Task: estimate the HSE06+BSE result for Mg3SSe2 in No. 71.
Answer: refractive index n at 589 nm with electron-hole interaction 2.643

Q: What does PET-OMAD-S (machine-learned potential) give for CaCuAgIn in F-43m?
A: The formation energy from the elements is -0.20 eV per atom.

Q: What does HLE17 give for Mg2In2S3Te2 in No. 164?
A: The average electron effective mass is 0.40 mₑ.

Task: estimate the mBEEF result for CdAsSe3 in No. 148.
Answer: average electron effective mass 0.22 mₑ